RPBE predicts that a single antimony atom on the (111) face of nickel has an adatom–Ni bond length (shortest) at the most stable site of 2.49 Å, an adatom height at the lowest-energy site, relative to the outermost atom of the clean surface of 2.01 Å, an atoms-in-molecules (AIM) charge at the lowest-energy site of 0.24 e, an abs(ms) of the adatom from Hirshfeld partitioning, lowest-energy adsorption site of 0.01 μ_B and a ΔE_hcp-fcc of 0.011 eV.